* UHTeI in R3m, no. 160: HSE calculated smallest direct band-gap energy Eg,dir 1.90 eV
* GeCl2 in C2/c, no. 15: r2SCAN+rVV10 calculated smallest direct band-gap energy Eg,dir 2.42 eV
* IrCoSr2O6 in P-1, no. 2: HSE calculated smallest direct band-gap energy Eg,dir 1.36 eV
* Cu2C2N3H2Br2 in C2/c, no. 15: HSE calculated smallest direct band-gap energy Eg,dir 1.71 eV
* PtCuTeO6 in C2/c, no. 15: HSE calculated smallest direct band-gap energy Eg,dir 2.64 eV, calculated Eg (with SOC) 2.53 eV
* PdRb2PoO6 in P-3m1, no. 164: HSE calculated smallest direct band-gap energy Eg,dir 3.18 eV, calculated Eg (with SOC) 3.22 eV, calculated lowest direct energy gap with spin–orbit effects 3.22 eV
* PdAg2Tl2O6 in C2/m, no. 12: r²SCAN calculated smallest direct band-gap energy Eg,dir 0.62 eV, calculated Eg (with SOC) 0.55 eV
* K5SbO5 in C2, no. 5: r²SCAN calculated smallest direct band-gap energy Eg,dir 2.08 eV, calculated Eg (with SOC) 1.85 eV
* ULi7O6 in R3, no. 146: HSE calculated smallest direct band-gap energy Eg,dir 4.03 eV
* Bi2SrBa2 in Ibam, no. 72: HSE calculated smallest direct band-gap energy Eg,dir 1.12 eV, calculated Eg (with SOC) 0.34 eV, calculated lowest direct energy gap with spin–orbit effects 0.66 eV
* C4H10BrNO in P2_1/c, no. 14: HSE calculated smallest direct band-gap energy Eg,dir 6.19 eV, calculated Eg (with SOC) 6.12 eV
* HgP2 in P-3m1, no. 164: GW (G₀W₀@HSE06) calculated smallest direct band-gap energy Eg,dir 0.94 eV, Z(VBM) 0.78, quasiparticle weight at the conduction band minimum 0.79, calculated Eg (with SOC) 0.43 eV, calculated lowest direct energy gap with spin–orbit effects 0.91 eV
* Pt4BiSr4O11 in P-1, no. 2: HSE calculated smallest direct band-gap energy Eg,dir 0.78 eV
* SnSr2Te4 in Ama2, no. 40: r2SCAN+rVV10 calculated smallest direct band-gap energy Eg,dir 1.17 eV, calculated Eg (with SOC) 0.99 eV
* Ca5AsN5 in Pbcm: HSE calculated smallest direct band-gap energy Eg,dir 2.88 eV, calculated Eg (with SOC) 2.88 eV
* SnInSrH in P3m1, no. 156: HSE calculated smallest direct band-gap energy Eg,dir 1.21 eV, calculated Eg (with SOC) 0.57 eV, calculated lowest direct energy gap with spin–orbit effects 1.00 eV
* Aurivillius-phase SrBi2Ta2O9 in Cmc21: GW (G₀W₀@r2SCAN) calculated smallest direct band-gap energy Eg,dir 4.21 eV, Z(VBM) 0.77, quasiparticle weight at the conduction band minimum 0.81, calculated Eg (with SOC) 4.17 eV, calculated lowest direct energy gap with spin–orbit effects 4.22 eV; vs experiment: band gap = 3.94 eV (photoconductivity)
* PdKFr2F6 in I4/mmm, no. 139: HSE calculated smallest direct band-gap energy Eg,dir 2.93 eV
* BaSb2O6 in Fddd: r²SCAN calculated smallest direct band-gap energy Eg,dir 3.17 eV, calculated Eg (with SOC) 3.17 eV
* K2NiCl5 in I4mm: HSE calculated smallest direct band-gap energy Eg,dir 1.43 eV
* CmOAt in P4/nmm, no. 129: HSE calculated smallest direct band-gap energy Eg,dir 3.60 eV, calculated Eg (with SOC) 2.69 eV
* RuNiKBr6 in P312, no. 149: r2SCAN+U+rVV10 calculated smallest direct band-gap energy Eg,dir 0.59 eV
* SiSF2 in Pnna, no. 52: r2SCAN+rVV10 calculated smallest direct band-gap energy Eg,dir 4.55 eV
* AlBiF6 in R-3, no. 148: HSE calculated smallest direct band-gap energy Eg,dir 7.07 eV, calculated Eg (with SOC) 6.04 eV, calculated lowest direct energy gap with spin–orbit effects 6.07 eV